Simulation summary

r2SCAN gives Mg4RhGa in I4/mcm, No. 140 an interband contribution to ε2 at 0.5 eV of 40, an interband contribution to ε2 at 0.75 eV of 42, an interband contribution to ε2 at 1 eV of 34, an interband contribution to ε2 at 1.25 eV of 33, an interband contribution to ε2 at 1.5 eV of 23 and an interband contribution to ε2 at 2 eV of 16. r²SCAN+U gives BiCoPdO6 in P-31c, No. 163 a PDOS(EF) of bismuth 6s orbitals per eV per atom of Bi of 0.003, a PDOS(EF) of bismuth 6p orbitals per eV per atom of Bi of 0.002, a PDOS(EF) of cobalt 3d orbitals per eV per atom of Co of 0.13, a PDOS(EF) of palladium 4d orbitals per eV per atom of Pd of 0.13 and a PDOS(EF) of oxygen 2p orbitals per eV per atom of O of 0.096.